{"compound": "Cr15Sb", "space_group": "I41/amd", "system": "far pair", "method": "MS0", "remark": "doubtful: it includes the strain energy of another functional's geometry", "interaction energy of the pair (negative for attraction) [eV]": 0.430}
{"compound": "Ti7WSn2C4P2", "space_group": "P3m1", "system": "middle one of the dopant pairs", "method": "HISS", "remark": "doubtful: it includes the strain energy of another functional's geometry", "interaction energy of the pair (negative for attraction) [eV]": 0.047}
{"compound": "Y6Sc6ON11", "space_group": "P-1", "system": "dopants close together", "method": "DFT (PBEsol)", "interaction energy of the pair (negative for attraction) [eV]": 0.331}
{"compound": "Ti4Ag2Al9Fe", "space_group": "Cm", "system": "distant dopant pair", "method": "DFT (PBEsol)", "remark": "doubtful", "interaction energy of the pair (negative for attraction) [eV]": 0.422}
{"compound": "Sc9Ni3PtAu5", "space_group": "Cm", "system": "distant dopant pair", "method": "HSE06 hybrid DFT", "remark": "doubtful: it includes the strain energy of another functional's geometry", "interaction energy of the pair (negative for attraction) [eV]": -0.132}
{"compound": "In5GaAl3As9", "space_group": "P1", "system": "close pair", "method": "r2SCAN meta-GGA", "interaction energy of the pair (negative for attraction) [eV]": -0.004}
{"compound": "ordered Hf1.5Zr6.5WP9", "space_group": "C2", "system": "distant dopant pair", "method": "vdW-DF3-opt2", "remark": "doubtful: it includes the strain energy of another functional's geometry", "interaction energy of the pair (negative for attraction) [eV]": 0.180}
{"compound": "In3Si3PTe8", "space_group": "P1", "system": "dopants close together", "method": "PBEsol+D3(BJ)", "remark": "doubtful: it includes the strain energy of another functional's geometry", "interaction energy of the pair (negative for attraction) [eV]": 0.055}
{"compound": "Hf2Sn2Ge4SO15", "space_group": "Cm", "system": "distant dopant pair", "method": "mBEEF", "remark": "doubtful: it includes the strain energy of another functional's geometry", "interaction energy of the pair (negative for attraction) [eV]": -0.780}
{"compound": "Rb4Sn2Te9I", "space_group": "P1", "system": "distant dopant pair", "method": "DFT (PBEsol)", "remark": "doubtful", "interaction energy of the pair (negative for attraction) [eV]": -0.108}
{"compound": "Hf11WO3", "space_group": "P-1", "system": "middle pair", "method": "r2SCAN meta-GGA", "remark": "doubtful: it includes the strain energy of another functional's geometry", "interaction energy of the pair (negative for attraction) [eV]": -0.240}
{"compound": "Cu7IrAl8O16", "space_group": "C2/m", "system": "middle one of the dopant pairs", "method": "HSE06 hybrid DFT", "remark": "doubtful: it includes the strain energy of another functional's geometry", "interaction energy of the pair (negative for attraction) [eV]": -0.638}
{"compound": "Al5SiAs2Sb4", "space_group": "Cm", "system": "distant dopant pair", "method": "OFR2", "remark": "doubtful: it includes the strain energy of another functional's geometry", "interaction energy of the pair (negative for attraction) [eV]": -0.072}
{"compound": "Ta11TiAl3C9", "space_group": "Cm", "system": "middle pair", "method": "r2SCAN meta-GGA", "remark": "doubtful: the reference from which the result counts may be unsound", "interaction energy of the pair (negative for attraction) [eV]": 0.283}
{"compound": "Pt3Pd3S11Cl", "space_group": "P1", "system": "distant dopant pair", "method": "rVV10", "interaction energy of the pair (negative for attraction) [eV]": -0.020}
{"compound": "W9Sn2Pt16", "space_group": "C2/m", "system": "middle one of the dopant pairs", "method": "PET-OMAD-S (machine-learned potential)", "interaction energy of the pair (negative for attraction) [eV]": -0.027}